First-principles data

When Ga as a dilute alloying solute in Zr2Mo2C3 in C2/m, monoclinic is calculated with r2SCAN, the solution energy of Ga is 2.27 eV, the Ga solution enthalpy at saturation is 2.88 eV and the ΔV_rel(Ga) is 0.5 Å3.
We ran r2SCAN on Ga as a dilute alloying solute in Hf4BN3 in Pm-3m, cubic and found that its solution energy of Ga is 2.71 eV, its Ga solution enthalpy at saturation is 3.81 eV and its ΔV_rel(Ga) is 15.0 Å3.
We ran r2SCAN on Ga as a dilute alloying solute in hexagonal TaB2 and found that its solution energy of Ga is 2.73 eV, its Ga solution enthalpy at saturation is 2.73 eV and its ΔV_rel(Ga) is 1.2 Å3.
When Ga as a dilute alloying solute in V3SiC in Cmcm, orthorhombic is calculated with r2SCAN, the solution energy of Ga is -0.53 eV, the Ga solution enthalpy at saturation is 0.09 eV and the ΔV_rel(Ga) is 2.2 Å3.